MgRhCu2 in I-4m2
functional: PET-OMAD-S (machine-learned potential)
elastic constant C44: 80.30 GPa
Poisson's ratio (Hill average): 0.342
longitudinal speed of sound in a polycrystal: 4.988 km/s
transverse speed of sound in a polycrystal: 2.447 km/s
elastic Debye temperature: 346.7 K